First-principles data

anyuiite (AuPb2); DFT-r2SCAN; modulus of rigidity: 11.6 GPa; Young's modulus E: 32.8 GPa; Poisson's ratio: 0.41; calculated density: 12.9 g/cm^3; bulk modulus of elasticity: 62.9 GPa; universal anisotropy: 0.05